r2SCAN gives KScZr$_2$O$_6$ [Pmm2] (remark: doubtful) a hole eff. mass (directional harmonic avg.) of 2.417 m_0.
LDA gives an atomically thin sheet of ordered BaSn$_{0.5}$Ge$_{0.5}$S$_2$ a hole eff. mass (directional harmonic avg.) of 0.309 m_0.
SCAN predicts that 3C-SiC [F$\bar{4}$3m] (uniaxial strain ε = -0.5% along [001]) has a hole eff. mass (directional harmonic avg.) of 0.476 m_0, an elastic strain energy of 0.310 meV/atom and a σ$_{uniaxial}$ (tensile > 0) of -1.749 GPa. In experiments on unstrained SiC (3C, F-43m), the hole mass is 0.45 m_e.
r2SCAN+D3(BJ) gives Bi2S2ICl [Pmn21] a hole eff. mass (directional harmonic avg.) of 0.957 m_0.
r2SCAN gives SnGeTi2O8 [P3] (at 1.5 GPa) (remark: doubtful) a hole eff. mass (directional harmonic avg.) of 3.299 m_0.
r2SCAN gives YAlN$_2$ [P$\bar{6}$m2] a hole eff. mass (directional harmonic avg.) of 0.291 m_0, a shear modulus (VRH average) of 51.86 GPa, a Young's modulus E in the Hill approximation of 140.0 GPa, a c$_{11}$ of 200.7 GPa and a c$_{12}$ of 174.6 GPa.
PW91 gives rutile TiO2 [P42/mnm] (-3% biaxial strain in the (001) plane) a hole eff. mass (directional harmonic avg.) of 1.855 m_0, an elastic strain energy of 22.04 meV/atom and a mean in-plane stress (negative in compression) of -11.37 GPa. Experimentally, unstrained TiO2 (anatase, I41/amd) has a hole mass of 0.8 m_e (298 K).
r2SCAN predicts that AlNbO$_4$ [P$\bar{4}$m2] (with the lattice vectors of ScNbO$_4$) has a hole eff. mass (directional harmonic avg.) of 1.009 m_0.
WC gives an atomically thin sheet of ZrSnS$_4$ (remark: doubtful: the gap is so narrow that the bands may be inverted) a hole eff. mass (directional harmonic avg.) of 0.319 m_0.
PBEsol gives cubic SrZrO$_3$ (remark: doubtful) a hole eff. mass (directional harmonic avg.) of 1.232 m_0.
PBE+D3(BJ) predicts that ordered AlP$_{0.2}$As$_{0.4}$Sb$_{0.4}$ [Cm] (ε = +2.4% along [001], all other strain components zero) (remark: doubtful) has a hole eff. mass (directional harmonic avg.) of 0.338 m_0.
LDA predicts that cubic perovskite BaTiO$_3$ (uniaxial strain ε = -3.6% along [110]) has a hole eff. mass (directional harmonic avg.) of 0.554 m_0, an elastic strain energy of 16.81 meV/atom and a σ$_{uniaxial}$ (tensile > 0) of -12.21 GPa.
PBE predicts that Mn2PF [R-3m] (remark: doubtful) has a hole eff. mass (directional harmonic avg.) of 1.458 m_0.
PBE gives B$_3$NP$_2$ [Imm2] a hole eff. mass (directional harmonic avg.) of 0.289 m_0.
LAK gives scheelite-type HfGeO$_4$ (at 10 GPa) (remark: doubtful) a hole eff. mass (directional harmonic avg.) of 1.469 m_0.
PBE gives ordered Ba$_{0.5}$Sr$_{0.5}$TiO$_3$ [I4mm] (uniaxial strain ε = -1% along [100]) (remark: doubtful) a hole eff. mass (directional harmonic avg.) of 1.155 m_0.